crystal & symmetry & method & lattice constant a [Å] & lattice constant c [Å] & experiment \\
\hline
Zr5Ge3 & P63/mcm & DFT-PBE & 8.086 & 5.621 & a = 7.99, c = 5.59 Å (D8_8) \\